SnGeSi4 [P2/m] | HSE06 | calculated direct gap E_g^dir: 0.65 eV
BaCa2P2 [P-3m1] | HSE06 | calculated direct gap E_g^dir: 2.25 eV | calculated band gap with SOC: 2.16 eV